Computed values

TASK on r2SCAN+rVV10 geometries predicts that a ferroelectric Pca2_1 Hf0.5Zr0.5O2(111) film sandwiched between Ru(0001) electrodes under short-circuit conditions (6 cation planes thick, ordered alloy, hcp Ru strained to fit the film, abrupt single-domain model, polarization counted from cubic fluorite, with La in place of all the outermost cations and 1/2 O removed for each outermost cation at its top interface, polarized away from the top interface) (remark: not checked against measurements) has an out-of-plane electric field in the film (negative if it opposes the polarization) of -3.3 MV/cm.
RPBE on r2SCAN+rVV10 geometries predicts that the W(110)/w-AlN(0001)/W(110) capacitor in short circuit (8 cation monolayers, single-domain state, abrupt contacts to body-centred cubic W strained onto the film) (remark: not checked against measurements) has an out-of-plane electric field in the film (negative if it opposes the polarization) of 4.8 MV/cm.
LDA on r2SCAN+rVV10 geometries gives an orthorhombic (Pca2_1) ZrO2(001) ferroelectric capacitor with Mo-terminated MoN(0001) electrodes at zero bias (thickness 8 cation planes, NiAs-structured MoN strained in plane to the ferroelectric, atomically sharp interfaces, monodomain, polarization with respect to the cubic fluorite phase) (remark: not checked against measurements; the electrode is strained by up to 7.6%) an out-of-plane electric field in the film (negative if it opposes the polarization) of 3.8 MV/cm.
RPBE on r2SCAN+rVV10 geometries predicts that a wurtzite-type Al0.67Sc0.33N(0001) capacitor with Ti-terminated TiN(111) electrodes at zero bias (8 cation planes thick, ordered alloy with zigzag chains of the rarer cation, rock-salt TiN strained to fit the film, abrupt single-domain model, with 2/3 N added for each outermost cation at its top interface, polarized toward the top interface) (remark: not checked against measurements; the electrode is strained by up to 5.6%) has an out-of-plane electric field in the film (negative if it opposes the polarization) of 5.9 MV/cm.
TASK on r2SCAN+rVV10 geometries predicts that the short-circuited WN/wz-Al0.67Sc0.33N/WN heterostructure (W-terminated electrodes, all layers (0001)-oriented) (8 cation layers, cation-ordered alloy with the minority species in zigzag chains, NiAs-structured WN strained into lattice match with the film, sharp-interface monodomain model) (remark: not checked against measurements) has an out-of-plane electric field in the film (negative if it opposes the polarization) of 5.9 MV/cm.
LDA on r2SCAN+rVV10 geometries gives a polar o-phase (Pca21) Hf0.5Zr0.5O2(001) capacitor with LaO-terminated LaNiO3(001) top and bottom electrodes shorted together (8 cation planes thick, ordered alloy, cubic perovskite LaNiO3 strained to fit the film, abrupt single-domain model, polarization counted from cubic fluorite) (remark: not checked against measurements; the electrode is strained by up to 6.2%; an electrode reconstructed) an out-of-plane electric field in the film (negative if it opposes the polarization) of -1.9 MV/cm.
PBEsol on r2SCAN+rVV10 geometries predicts that the Ag(110)/w-AlN(0001)/Ag(110) capacitor in short circuit (8-cation-plane slab, fcc Ag epitaxially strained to the slab, atomically abrupt contacts, no domain walls) (remark: not checked against measurements; the electrode is strained by up to 7.0%; an electrode reconstructed) has an out-of-plane electric field in the film (negative if it opposes the polarization) of -7.4 MV/cm.
PBEsol on r2SCAN+rVV10 geometries gives an orthorhombic (Pca2_1) Hf0.5Zr0.5O2(001) ferroelectric capacitor with N-terminated WN(0001) electrodes at zero bias (monodomain ordered-alloy ferroelectric 8 cation layers thick, NiAs-type WN constrained to its in-plane lattice, abrupt interfaces, polarization with respect to Fm-3m fluorite) (remark: not checked against measurements; the electrode is strained by up to 7.2%; the relaxation didn't fully converge; an electrode reconstructed) an out-of-plane electric field in the film (negative if it opposes the polarization) of 7.8 MV/cm.